First-principles data

Crystal	Space group	Case	Theory	Remark	Result
In3GaP4O16	C2, #5	-	PBEsol	doubtful	hole mass (harmonic mean over directions) 9.117 m_e
TaRu	P4/mmm	-1.5% uniaxial strain along [001]	r2SCAN	-	density of states within about 0.2 eV of the Fermi level 0.936 states/eV per atom; mean Fermi velocity 4.960 10⁵ m/s; energy relative to the unstrained cell 2.919 meV/atom; uniaxial stress, positive in tension -3.683 GPa
Ag12Ga3Au	Fmm2, #42	-	AM05	doubtful: the average over energy may be far from the value at the Fermi level itself, and can even change the other way	density of states within about 0.4 eV of the Fermi level 0.289 states/eV per atom
LiH3N3C3S3Cl	R3m, #160	-	LDA	-	energy of formation -0.37 eV/atom
V10Os	C2/m, #12	-	MACE-MPA-0 (machine-learned potential)	-	shear modulus (Hill average) 56.50 GPa; Young's modulus (Hill average) 155.9 GPa; Poisson's ratio (Hill average) 0.380; longitudinal speed of sound in a polycrystal 6.098 km/s; transverse speed of sound in a polycrystal 2.685 km/s; elastic Debye temperature 379.2 K
TiMn4Al	F-43m, #216	(111)-plane biaxial strain: -4.5%, cell clamped out of plane	rSCAN	-	density of states within about 0.2 eV of the Fermi level 1.060 states/eV per atom; energy relative to the unstrained cell 89.91 meV/atom; mean in-plane stress, positive in tension -29.65 GPa
P	Cmme, #67	-	LDA	doubtful: it relaxed to a cell whose proportions differ from the given one's by over 8%	density of states within about 0.4 eV of the Fermi level 0.449 states/eV per atom
Rh2AgCu3	P4/mmm, #123	-	r²SCAN+rVV10	-	energy of formation 0.12 eV/atom
CePt2Al2	P4/nmm, #129	-	SevenNet-0 (machine-learned potential)	-	volume 19.0 Å³/atom
In3Ga4SbAs6	Cm	+2% biaxial strain in the (001) plane	r2SCAN	-	lattice constant a 18.70 Å; lattice constant b 4.261 Å; lattice constant c 10.17 Å; density 5.306 g/cm³; mean distance to the nearest neighbour 2.529 Å; shortest distance from Ga to its first shell of neighbours 2.462 Å
GdCuF6	R-3m, #166	at the lattice parameters of LaCuF6	r2SCAN	doubtful	hole mass (harmonic mean over directions) 1.502 m_e
GaAl2N3	Amm2, #38	-	HSE06	-	density 4.510 g/cm³; mean distance to the nearest neighbour 1.895 Å; lattice constant a 4.330 Å; lattice constant b 3.293 Å; lattice constant c 17.11 Å; mean distance from the Ga site to its 5 nearest neighbours 2.017 Å
LiHg2TlTe4	P1, #1	-	PET-OMAD-S (machine-learned potential)	-	energy of formation -0.27 eV/atom
IrPd	I41/amd, #141	-	LDA	-	density of states within about 0.2 eV of the Fermi level 1.077 states/eV per atom; mean Fermi velocity 4.107 10⁵ m/s
Nb5Ag3	Cmm2, #35	-	r2SCAN	-	density 9.256 g/cm³; mean distance to the nearest neighbour 2.771 Å; lattice constant a 3.346 Å; lattice constant b 4.417 Å; lattice constant c 19.13 Å; mean distance from the Nb site to its first shell of neighbours 2.983 Å
ZrCr3Al2C2	P3m1, #156	-	SCAN	doubtful: it includes the strain energy of another functional's geometry	energy of formation -0.14 eV/atom